Simulation summary

Compound	Symmetry	Case	Method	Remark	Cell spin magnetic moment [Bohr magnetons]
Sb2SSeI2	Pmn2_1, no. 31	neutral point defect S_Sb (3-fold site), 24-atom cell	PBE+D3	doubtful	1